DFT results

When rock-salt HfN (space group Fm-3m, #225) (under 6 GPa pressure) is calculated with DFT-PBE (remark: without LO-TO splitting), the highest optical phonon frequency at Γ is 510 cm-1.
When HfTi2N3 (space group P-3m1, #164) is calculated with PET-OMat-S (machine-learned potential) (remark: without LO-TO splitting), the highest optical phonon frequency at Γ is 543 cm-1.